Compound  Symmetry  Theory  Mean atomic volume [Å³/atom]
tetragonal intermetallic Ba10CaLa  I4/mmm, No. 139  PET-MAD-S 1.6 (machine-learned potential)  57.8